compound, symmetry, system, functional, electron work function [eV]
yttrium nickel boride (YNi₃B₂), P6/mmm, "(202̄1) surface, spin-unpolarized", r2SCAN meta-GGA, 3.69
nickel aluminum silicide (Ni₂Al₂Si), P3̄m1, "(022̄1) surface, spin-unpolarized", r2SCAN meta-GGA, 4.56
Be₄Sb₂Te₃, I4₁/amd, (101) surface, r²SCAN+rVV10, 5.06
intermetallic Ag₄Cd₂Al₃, Amm2, (010) surface, r2SCAN meta-GGA, 4.35
BaPt, P63/mmc, (20-21) surface, r²SCAN+rVV10, 2.35
Ni2IrPt, P4/mmm, (101) surface, r2SCAN meta-GGA, 4.93
Hf2C, Fd-3m, (100) surface, r2SCAN meta-GGA, 3.68
Hf3SnN2, P63/mmc, (10-14) surface, r2SCAN meta-GGA, 3.77
lanthanum palladium sulfide (LaPd₃S₄), Pm3̄n, (111) surface, DFT-LDA, 4.55
Ti₆C₂N, P4₂/mnm, (211) surface, r2SCAN meta-GGA, 3.35
La₂NS, P6₃/mmc, (101̄0) surface, r2SCAN meta-GGA, 2.26
intermetallic NbMnCo₂, Fm3̄m, (110) surface, r2SCAN meta-GGA, 4.59
ScNiAl, Imma, "(001) surface, no spin", r2SCAN meta-GGA, 3.57
intermetallic KAu₃Ga₄, P4/mmm, (001) surface, r2SCAN meta-GGA, 2.05
palladium boride (Pd₇B₄), C2/c, (111) surface, r2SCAN meta-GGA, 4.49
intermetallic Na₄Hf₃Be₈, R3̄m, (0001) surface, r²SCAN+rVV10, 2.65